When the neutral In(Ga) defect (site 2 of 3) in In₃Ga₃Al₂N₈ in P3m1 (48-site supercell) is calculated with DFT (PBE), the average outward breathing displacement of the defect's nearest neighbours is 0.158 angstrom and the largest displacement magnitude among host-lattice atoms is 0.167 angstrom. We ran r²SCAN+D3(BJ) on a nanosheet of CdI2-type MgI₂ (2-layer slab) and found that its avg. NN distance r_NN is 2.919 angstrom, its z_max − z_min of the atomic positions is 10.26 angstrom and its average spacing between adjacent layers is 6.920 angstrom. We ran DFT (PBE) on the Mo(Fe) defect in FeB₄ in Pnnm (1-in-8 replacement) and found that its D(E) averaged from about 0.4 eV below to about 0.4 eV above E_F is 0.340 states/eV per atom. When SrCaH₄ (100) in Pmn2₁ (t_film = 3.7 Å) is calculated with DFT (PBE), the ionisation energy is 5.1 eV.